According to harmonic transition-state theory on RPBE//rev-vdW-DF2, scission of chemisorbed SiCl$_{3}$CH$_{3}$ into adsorbed CH$_{3}$ and adsorbed SiCl$_{3}$ on CsCl-type RuSi(110) with Ru/Si termination (remark: DFT didn't follow the whole path; an earlier saddle may be higher; further bonds break past the saddle; the reactant is unbound in this method, so this means little) has a log10 of the forward rate coefficient in s⁻¹ at 200 °C of -1.7, a log10 of the forward rate coefficient in s⁻¹ at 300 °C of 0.5 and a log10 of the forward rate coefficient in s⁻¹ at 400 °C of 2.1. According to harmonic transition-state theory on r2SCAN+rVV10//rev-vdW-DF2, the reaction (CH3)3CNH2* → CH3C(CH2)(CH3)NH2* + H* on Ir(111) (remark: the same calculation in rev-vdW-DF2 missed its lab check on barriers) has a log10 of the forward rate coefficient in s⁻¹ at 200 °C of 7.8, a log10 of the forward rate coefficient in s⁻¹ at 300 °C of 8.6, a log10 of the forward rate coefficient in s⁻¹ at 400 °C of 9.2, a log₁₀(k_−1/s⁻¹), reverse step, per site with θ = 1 for each reacting adsorbate, T = 300 °C of 5.1 and a log10 of the reaction probability per gas-surface collision at 300 °C of 0.0. According to harmonic transition-state theory on optB88-vdW//rev-vdW-DF2, *CH$_{3}$C(C)OH → *CH$_{2}$C(C)OH + *H over Rh(211) (remark: the same calculation in rev-vdW-DF2 missed its lab check on barriers) has a log10 of the forward rate coefficient in s⁻¹ at 200 °C of 8.9, a log10 of the forward rate coefficient in s⁻¹ at 300 °C of 9.5, a log10 of the forward rate coefficient in s⁻¹ at 400 °C of 9.9 and a log₁₀(k_−1/s⁻¹), reverse step, per site with θ = 1 for each reacting adsorbate, T = 300 °C of 6.5. According to harmonic transition-state theory on optB88-vdW//rev-vdW-DF2, the reaction CH2CHCCH2O* + O* → CHCHCCH2O* + OH* on Ru(10-11) (remark: the same calculation in rev-vdW-DF2 missed its lab check on barriers) has a log10 of the forward rate constant in s⁻¹ at 200 °C, per site at unit coverages of 0.8, a log10 of the forward rate constant in s⁻¹ at 300 °C, per site at unit coverages of 3.0, a log10 of the forward rate constant in s⁻¹ at 400 °C, per site at unit coverages of 4.6 and a log₁₀(k_−1/s⁻¹), reverse step, per site with θ = 1 for each reacting adsorbate, T = 300 °C of 5.5. At the harmonic transition-state theory on RPBE//rev-vdW-DF2 level, the reaction Mo(C6H6)(CO)3* + O* → Mo(CO)3* + cyclo[CH(O)CHCHCHCHCH]* on Mo(110) (remark: only an estimate, as no saddle converged) shows a log10 of the forward rate constant in s⁻¹ at 200 °C, per site at unit coverages of -24.7, a log10 of the forward rate constant in s⁻¹ at 300 °C, per site at unit coverages of -18.1, a log10 of the forward rate constant in s⁻¹ at 400 °C, per site at unit coverages of -13.4 and a log₁₀(k_−1/s⁻¹), reverse step, per site with θ = 1 for each reacting adsorbate, T = 300 °C of -5.9. According to harmonic transition-state theory on RPBE//rev-vdW-DF2, the reaction (Cp)* → cyclo[CCHCHCHCH]* + H* on N-terminated ε-TaN(10-11) has a log10 of the forward rate coefficient in s⁻¹ at 200 °C of 5.7, a log10 of the forward rate coefficient in s⁻¹ at 300 °C of 7.1, a log10 of the forward rate coefficient in s⁻¹ at 400 °C of 8.0 and a log₁₀(k_−1/s⁻¹), reverse step, per site with θ = 1 for each reacting adsorbate, T = 300 °C of -0.6. According to harmonic transition-state theory on rev-vdW-DF2, Ti(NH$_{2}$)Cl* → Ti(NH$_{2}$)* + Cl* on N/Ti-terminated TiN(100) (remark: this method missed its lab check on barriers) has a log10 of the forward rate coefficient in s⁻¹ at 200 °C of -4.4, a log10 of the forward rate coefficient in s⁻¹ at 300 °C of -1.4, a log10 of the forward rate coefficient in s⁻¹ at 400 °C of 0.7 and a log₁₀(k_−1/s⁻¹), reverse step, per site with θ = 1 for each reacting adsorbate, T = 300 °C of 12.3. At the harmonic transition-state theory on RPBE//rev-vdW-DF2 level, the step from cyclo[CH(O)CH$_{2}$CH$_{2}$CHCHCH]* and O* (initial state) to cyclo[CCHCH(O)CH$_{2}$CH$_{2}$CH]* and OH* (final state) on the W(110) facet shows a log10 of the forward rate constant in s⁻¹ at 200 °C, per site at unit coverages of -1.9, a log10 of the forward rate constant in s⁻¹ at 300 °C, per site at unit coverages of 0.7, a log10 of the forward rate constant in s⁻¹ at 400 °C, per site at unit coverages of 2.6 and a log₁₀(k_−1/s⁻¹), reverse step, per site with θ = 1 for each reacting adsorbate, T = 300 °C of 6.5. At the harmonic transition-state theory on r2SCAN+rVV10//rev-vdW-DF2 level, *CH$_{3}$CH$_{2}$NHCH$_{3}$ → *CH$_{3}$NHCH$_{2}$CH$_{2}$ + *H over Ni(111) (remark: the same calculation in rev-vdW-DF2 missed its lab check on barriers) shows a log10 of the forward rate coefficient in s⁻¹ at 200 °C of 6.4, a log10 of the forward rate coefficient in s⁻¹ at 300 °C of 7.5, a log10 of the forward rate coefficient in s⁻¹ at 400 °C of 8.3, a log₁₀(k_−1/s⁻¹), reverse step, per site with θ = 1 for each reacting adsorbate, T = 300 °C of 7.4 and a log10 of the reaction probability per gas-surface collision at 300 °C of 0.0. At the harmonic transition-state theory on RPBE//rev-vdW-DF2 level, the reaction Ir(C2H4)(Cp)* → Ir(Cp)* + C2H4* on Al/Ir-terminated IrAl(110) shows a log10 of the forward rate coefficient in s⁻¹ at 200 °C of 3.7, a log10 of the forward rate coefficient in s⁻¹ at 300 °C of 5.6, a log10 of the forward rate coefficient in s⁻¹ at 400 °C of 6.9 and a log₁₀(k_−1/s⁻¹), reverse step, per site with θ = 1 for each reacting adsorbate, T = 300 °C of -3.1. According to harmonic transition-state theory on RPBE//rev-vdW-DF2, *CH$_{3}$C(O)O → *CH$_{3}$CO + *O over Cu(111) has a log10 of the forward rate coefficient in s⁻¹ at 200 °C of -10.2, a log10 of the forward rate coefficient in s⁻¹ at 300 °C of -6.3, a log10 of the forward rate coefficient in s⁻¹ at 400 °C of -3.6 and a log₁₀(k_−1/s⁻¹), reverse step, per site with θ = 1 for each reacting adsorbate, T = 300 °C of 9.6. At the harmonic transition-state theory on RPBE//rev-vdW-DF2 level, the reaction Al(CH3CH(CH2)CH3)(N(CH3)2)* → Al(CH3CH(CH2)CH3)* + N(CH3)2* on Al-terminated Al3Ti(110) shows a log10 of the forward rate coefficient in s⁻¹ at 200 °C of 4.8, a log10 of the forward rate coefficient in s⁻¹ at 300 °C of 6.3, a log10 of the forward rate coefficient in s⁻¹ at 400 °C of 7.3 and a log₁₀(k_−1/s⁻¹), reverse step, per site with θ = 1 for each reacting adsorbate, T = 300 °C of 7.5.